Calculated properties

F on O's site in amorphous InGaZnO4 (cooled at 270 K/ps) (at an O site originally bonded to Ga at 1.88 Å, In at 2.08 Å, Zn at 2.28 Å, In at 2.36 Å) was studied in DFT-r2SCAN (remark: a learned potential made the glass; not checked against measurements; one site in one model; in a larger cell the conduction band may take its electrons; includes a lasting rearrangement of the glass), where its trap depth Ec − Et (-/+) equals -0.60 eV.